monoclinic zirconia, S_{O}, charge +3, spin 1/2, on the O site with 3 Zr at a mean 2.09 Å, about C1 symmetry, nucleus: Zr with 7 O at 2.02 to 2.38 Å, 3.46 Å from the atom with the most spin; DD-PBE0 on HSE06 geometries (remark: this charge is never the stable one); ⁹¹Zr nuclear quadrupole coupling constant (NQCC) 35.7 MHz; integrated spin magnetization in the atom's Voronoi volume 0.007 electrons